Formula & Symmetry & System & Method & Remark & Result \\
\hline
the aqueous cleavage of the Si-O bond of Si(OH)3-OH by water & - & no further explicit waters, etchant at 1 mol/L, associative path & LC-ωPBE-D3(BJ)/SMD//B3LYP-D4 & this method missed its lab check; the change with temperature is unreliable & log10 of the Eyring rate per bond in s⁻¹ (80 °C, in pure water) -8.6; log10 of the Eyring rate per bond in s⁻¹ (160 °C, in pure water) -5.6 \\
H* on Al-terminated Ni2Al3(10-11) (* = surface-bound atom) & - & - & rev-vdW-DF2 & this method missed its lab check & formation energy (against H2(g)) -0.43 eV \\
hydroxylated monoclinic HfO2(001) surface (7.6 bridging OH/nm²) & - & C atom (in C4HF6; bonded to 2 F and C, and to O of the surface) of reacted hexafluorobutadiene (turned into C4HF6 (with H from the slab, on Hf and O)), adsorbate coverage of 0.95 per nm² & r²SCAN ΔSCF on r²SCAN+rVV10 geometries & not checked against measurements; other products may be lower & core-level C 1s binding-energy shift (relative to C bonded to 2 F and C in gaseous C4F6) 0.57 eV; initial-state part of the C 1s shift (relative to C bonded to 2 F and C in gaseous C4F6) 1.32 eV; final-state (screening) part of the C 1s shift (relative to C bonded to 2 F and C in gaseous C4F6) -0.75 eV \\
AlN & P63mc, no. 186 & Sn substituting for Al at a c-type threading screw dislocation (TSD), b = [0001], line direction [0001], lowest-energy core found, one defect every 10.0 Å along the line & HSE06 on r²SCAN geometries & not checked against measurements & most stable charge state (at the core, Fermi level at mid-gap) 1 e; most stable charge state (in the bulk, Fermi level at mid-gap) 1 e; transition level above the bulk valence band (+1/-1, at the core) 2.95 eV; transition level above the bulk valence band (-1/-2, at the core) 3.89 eV; transition level above the bulk valence band (+1/-1, in the bulk) 4.50 eV \\
MgZn7Se8 & F-43m, no. 216 & Ga replacing Mg, chemically ordered alloy, elemental reservoirs (Δμ_i = 0 for all species) & rev-vdW-DF2 with HSE06 band edges & not checked against measurements & formation energy with Fermi level in mid gap 1.25 eV; most stable charge with Fermi level in mid gap 1 e \\
gaseous SCl2 & - & name: sulfur dichloride & binary-encounter-Bethe (BEB) theory on G0W0 levels//ωB97X-D3(BJ) & this method missed its lab check & peak total electron-impact ionization cross section 10.4 Å² \\
β-Si3N4 & P63/m, no. 176 & O interstitial, charge state -2 & r²SCAN + T-matrix & not checked against measurements; the defect's scattering is probably a little low; a charged defect's resonance can depend on the cell's size; this method makes the pure crystal's conductivity far too high & lowest resonant phonon-scattering frequency (sharp or broad, from the scattering phase shifts) 6.5 THz \\
amorphous Ga-Zn-O with Ga:Zn = 5:1 & - & Ga atom (bonded to 4 O; to 5 O without the defect; 2.41 Å from the defect) at an O vacancy (charge +2; the missing O was bonded to 3 Ga; nearest metals Ga at 2.2 Å, Ga at 2.4 Å, Ga at 2.5 Å, Ga at 2.5 Å and Ga at 2.8 Å) & r²SCAN & such values missed their lab check; a learned potential made the glass; includes a lasting rearrangement of the glass & quadrupole coupling C_Q of ⁷¹Ga 12.0 MHz; field-gradient asymmetry η 0.86 \\
surface reaction IrCl(CO)3* → Ir(CO)3* + Cl* over IrSi(011), Si-terminated, axes b < a < c, with a preadsorbed Ir density of 19.1 per nm² & - & slab area 1.57 × 10⁻¹⁴ cm² per cell & rev-vdW-DF2 & - & Ir-Cl distance in the transition state (breaking bond) 2.90 Å; magnitude of the transition state's imaginary frequency (rigid slab) 73 cm-1; net Bader charge on the adsorbate in the transition state -0.81 e; zero-point correction to the forward barrier -0.02 eV \\
OH⁻-induced rupture of the Si–Si bond in the model silicon cluster SiH3-SiH3 in water & - & no explicit water beyond the model, etchant concentration 1 mol·L⁻¹, associative mechanism & LC-ωPBE-D3(BJ)/SMD//B3LYP-D4 & this method missed its lab check; the vibrations don't confirm a saddle; with so few waters the separated reactants lie too high, so the etchant seems too reactive & Gibbs energy of the first transition state relative to the separated reactants (Si-O forms, 25 °C) 33.1 kJ/mol \\
Ni(iPr-amd)2 adsorbed on Ni/Si-terminated NiSi(111) precovered with 7.8 Ni per nm² & - & 1.54 nm² cell, iPr-amd: N,N'-diisopropylacetamidinate & RPBE//rev-vdW-DF2 & the same calculation in rev-vdW-DF2 missed its lab check on clean surfaces; the surface itself rearranges; close to its periodic image, so may depend on the cell's size; it binds differently on the clean surface & change in adsorption energy from the clean surface (positive if weaker) -0.42 eV \\
Ga_As near the Al2O3/cation-terminated In0.5Ga0.5As(001) interface & - & d = 2.6 Å from interface 1 on the In0.5Ga0.5As side, upper In0.5Ga0.5As (001) face with cation termination contacting Al2O3, 2×Ga + 2×In coordination & r²SCAN & one site in one model; one charge is only metastable; includes a wider rearrangement of the stack; not converged with the cell's size; the same calculation in HSE06 missed its lab check & transition level above valence band of In0.5Ga0.5As (0/-1) 0.85 eV; transition level above valence band of In0.5Ga0.5As (0/-2) 0.79 eV \\